Calculated properties

According to HSE06, Al2Ga3B10P15 (space group P1) (far configuration) has a calculated widest gap near the Fermi level of 1.395 eV and a calculated gap between filled and empty levels of 1.395 eV.
According to r²SCAN, the (110) Ru2VMg surface (space group P4/mmm) (6.3 Å thin film) (remark: doubtful) has a density of states within about 0.2 eV of the Fermi level of 0.922 states/eV per atom.
At the PBEsol level, Ag12SrBa2 (space group Fmmm) shows a mean distance from Ba to its 16 nearest neighbours of 3.562 Å.
At the PBEsol level, Y3Sb2S (space group P-3m1) shows a density of states within about 0.4 eV of the Fermi level of 0.302 states/eV per atom.